Task: estimate the DFT (LDA) result for LiAg3 (I4/mmm, no. 139).
Answer: average DOS within approximately ±0.2 eV of the Fermi level 0.285 states/eV per atom and mean Fermi velocity ⟨v_F⟩ 10.88 10⁵ m/s

Task: estimate the PBE+D3(BJ) result for Mg3Bi (111) (Pm-3m, no. 221) (t_film = 15.8 Å) (remark: doubtful).
Answer: average DOS within approximately ±0.2 eV of the Fermi level 0.437 states/eV per atom

Q: What does DFT (LDA) give for SrPd2P2 (100) (I4/mmm, no. 139) (t_film = 4.2 Å) (remark: doubtful)?
A: The average DOS within approximately ±0.2 eV of the Fermi level is 0.301 states/eV per atom.

Task: estimate the DFT-PBEsol result for MgHg2 (110) (I4/mmm, no. 139) (t_film = 10.8 Å) (remark: doubtful).
Answer: average DOS within approximately ±0.2 eV of the Fermi level 0.338 states/eV per atom